DFT results

When Mn3Pb (space group Pm-3m) is calculated with r2SCAN meta-GGA (remark: not the ground state), the ΔEf is 0.2 eV per atom.
When TiNiSi (space group #186) is calculated with r2SCAN meta-GGA, the ΔEf is -0.8 eV per atom.
When NaAlSbH (space group #186) is calculated with HSE06 hybrid DFT, the ΔEf is -0.3 eV per atom.
When Sn3STe5 (space group #156) is calculated with vdW-DF, the ΔEf is -0.1 eV per atom.
We ran SevenNet-0 (machine-learned potential) on BaBSe3 (space group #1) and found that its ΔEf is -0.9 eV per atom.
We ran HSE06 hybrid DFT on Mg2CdSe2Te (space group #36) and found that its ΔEf is -1.1 eV per atom.
We ran GGA-PBEsol on KAlTe2 (space group I4/mcm) and found that its ΔEf is -0.8 eV per atom.
When Rh2CuGe (space group #123) is calculated with r2SCAN+rVV10, the ΔEf is -0.3 eV per atom.
When La2SnSe4 (space group #12) is calculated with BLYP, the ΔEf is -1.6 eV per atom.
We ran r2SCAN+D3(BJ) on Al4S4BrClI2 (space group #1) and found that its ΔEf is -1.3 eV per atom.
We ran HSE06+D3(BJ) on β-SeO2 (space group #26) and found that its ΔEf is -0.7 eV per atom. When SeO2 (P42/mbc) is measured, the formation enthalpy is -230 kJ/mol (298 K).
We ran DFT-LDA on Pb6SSe5 (space group #12) and found that its ΔEf is -0.6 eV per atom.